Co<sub>6</sub>PdNi(11-20) surface (space group P3m1, trigonal) (3.8 Å film) was studied in DFT-PBEsol, where its E<sub>surf</sub> equals 2.66 J/m2.

Within hybrid DFT (HSE06), the Hg<sub>Al</sub> defect in Ba<sub>2</sub>Al (space group I4/mmm, tetragonal) (1 in 9) is found to have an electronic DOS in a window of about ±0.4 eV centered on the Fermi energy of 0.725 states/eV per atom.